Calculated properties

We ran r2SCAN and r2SCAN+rVV10 on In4AsP3 (Amm2) (remark: signs depend on the cell's orientation) and found that its r42 (electronic contribution) is -3.66 pm/V, its r23 (electronic contribution) is -3.65 pm/V, its r51 (electronic contribution) is 3.62 pm/V, its r13 (electronic contribution) is 3.60 pm/V and its r33 (electronic contribution) is -0.09 pm/V.